[transition-state theory on ωB97M-V//r²SCAN+rVV10] amorphous SiO2 with 4.1 OH per nm², reaction O-H* + AlMe2(OiPr) → O-AlMe(OiPr)* + CH4 (AlMe2(OiPr) = isopropoxodimethylaluminium) at a full inhibitor layer of acetic acid (bound by AcOH + OH* → C2H3O2* + H2O; 3.4 per nm²), less one molecule per cell,, 1.45 nm² cell, gas at 10 Pa (remark: not checked against measurements; one patch of a glass that a learned potential made; the slab has a lower form; with estimated vibrations): log10 k_fwd (k_fwd in s⁻¹, adsorbed reactant) at 250 °C = 3.8